Computed values

With r²SCAN+rVV10, we obtain for a (121)-oriented CdIn2GeP4 surface in I-4, tetragonal an E_surf of 0.87 J/m2. Calculations on a (110)-oriented Fe3NiAl4 surface in P4/mmm, tetragonal with DFT-r2SCAN yield an E_surf of 1.82 J/m2. Calculations on a (001)-oriented CsBaSiTe3 surface in C2/m, monoclinic with DFT-r2SCAN yield an E_surf of 0.17 J/m2. With DFT-PBEsol, we obtain for a (131)-oriented Ti6N5 surface in C2/m, monoclinic an E_surf of 1.71 J/m2. With DFT-r2SCAN, we obtain for a (110)-oriented Ca12Hf5GeO24 surface in P-1, triclinic (another cut) an E_surf of 1.03 J/m2. Calculations on a (101)-oriented LiMg3IrPtGa2 surface in P-4m2, tetragonal with r²SCAN+rVV10 yield an E_surf of 1.08 J/m2. With r²SCAN+rVV10, we obtain for the (100) surface of Mg2TlSn2As5 in P-4 an E_surf of 0.80 J/m2. With DFT-r2SCAN, we obtain for a (010)-oriented Na23Sb7S31 surface in C2, monoclinic an E_surf of 0.26 J/m2. With r²SCAN+U+rVV10, we obtain for the (10-1) surface of Na2Cu(SO4)2 in P-1 an E_surf of 0.52 J/m2. Calculations on the (010) surface of LaY2IrN in Cmcm with DFT-r2SCAN (remark: perhaps lowered by a distortion) yield an E_surf of 1.38 J/m2. With DFT-r2SCAN, we obtain for a (01-15)-oriented Zr4Mn3Fe3Co2 surface in R-3m, rhombohedral an E_surf of 2.35 J/m2. Calculations on a (100)-oriented CrMnSi2 surface in P2_1, monoclinic with r²SCAN+rVV10 yield an E_surf of 2.19 J/m2.